DFT results

Calculations on monoclinic Mg2CdZnO4 (010) (No. 8) (film thickness 6.7 Å) with WC (remark: doubtful: it includes the strain energy of another functional's geometry) yield a surface energy γ of 1.23 J m⁻².
With PBE+D3(BJ), we obtain for beta-MoTe2 an average DOS within approximately ±0.4 eV of the Fermi level of 0.368 states/eV per atom.
Calculations on InGaSe2 (P3m1) with MACE-MPA-0+D3(BJ) (machine-learned potential) yield a mean atomic volume of 27.3 Å^3/atom.
With DFT-PBE, we obtain for face-centered cubic Au (110) (film thickness 11.4 Å) a workfunction of 4.97 eV. When it is measured, the work function is 5.2 eV (fcc, single crystal, (110) face).